DFT (r2SCAN) run on Sr2YRh4Sb3 (space group P-4m2) finished: atomic volume = 22 A^3/atom
r2SCAN+rVV10 run on C₁₀H₆CdN₁₀O₆ (space group C2/c, No. 15) finished: EFG V_zz (Cd) = 1.50 ×10²¹ V/m², cadmium electric field gradient (EFG) asymmetry parameter = 0.10
DFT (r2SCAN) run on Ru₂O₅ (space group C2/m, No. 12) (remark: With all its spins parallel, the crystal lies 106 meV per spin above this order in r2SCAN, which is far less than in the model. So its spins don't follow the model, and none of these values can be relied on) finished: site-averaged Ru spin moment (incl. induced contributions) = 1.86 Bohr magnetons
DFT (r2SCAN) run on K₃YSc₂S₆ (space group C2/m, No. 12) finished: energy above the ground-state hull = 8 meV/atom, atomisation energy per atom = 4.78 eV per atom, ρ_calc = 2.82 g/cm3
DFT (r2SCAN) run on AgBF₄ (space group Cmcm, No. 63) finished: average electron effective mass = 0.65 m_e
DFT (r2SCAN) run on Ta₂Mn₃Fe (space group R3̄m, No. 166) finished: tantalum 5d density of states at the Fermi energy per eV per tantalum atom = 0.75, manganese 3d density of states at the Fermi energy per eV per manganese atom = 0.84, iron 3d density of states at the Fermi energy per eV per iron atom = 0.63
r2SCAN+rVV10 shifted to the HSE06 gap run on Cs2GaNpCl6 (space group Fm-3m) finished: n(0) = 1.75, electronic part of the relative permittivity (ε_el) = 3.05, refractive index n (λ = 589 nm) = 1.78, reciprocal dispersive power = 27, direct absorption onset at α = 1 μm⁻¹ = 3.63 eV, theoretical offset of the absorption onset above the band gap = 0.20 eV
DFT (r2SCAN) run on NaBa₂Ag₂ (space group P4/mbm, No. 127) finished: imaginary part of the interband dielectric function at 3 eV = 4.6, imaginary part of the interband dielectric function at 5 eV = 2.2
DFT (r2SCAN) run on Mg₂TiZn₃ (space group P4/mmm, No. 123) finished: imaginary part of the interband dielectric function at 3 eV = 24, imaginary part of the interband dielectric function at 5 eV = 3.4
DFT (r2SCAN) run on In₃CrS₆ (space group R3, No. 146) finished: band center ε_3p − E_VBM of occupied S states = -2.22 eV
r2SCAN with spin–orbit coupling run on Mg2BeBr6 (space group C2/c) finished: VB spin splitting = 0.00 meV, k-linear spin-splitting coefficient of the valence band = 0.00 eV Å, conduction-band spin splitting Δ_c = 0.00 meV, coefficient α of the linear-in-k spin splitting in the conduction band = 0.00 eV Å
DFT (r2SCAN) run on Np2AsH2Se (space group P-3m1) finished: saturation magnetisation μ_0M_s = 0.78 T, spin polarisation P(E_F) = 100 %
DFT (r2SCAN) run on Ti₆AlSn (space group P6̄m2, No. 187) finished: absorptive part ε_2 of the interband dielectric function averaged from 800 to 2500 nm = 44
r2SCAN+rVV10 run on Cs₂CePmSe₄ (space group P2/m, No. 10) finished: Pm–Se nearest-neighbor distance = 2.96 angstrom, Ce–Se nearest-neighbor distance = 2.99 angstrom, Cs–Se nearest-neighbor distance = 3.58 angstrom
DFT (r2SCAN) run on RaZn₂P₂ (space group I4/mmm, No. 139) finished: in-plane (ab) hole effective mass = 0.92 m_e, hole eff. mass (c direction) = 0.24 m_e
DFT (r2SCAN) run on KCoZnH₆ (space group P312, No. 149) finished: theoretical smallest valence-to-conduction band separation at the same k-point = 2.21 eV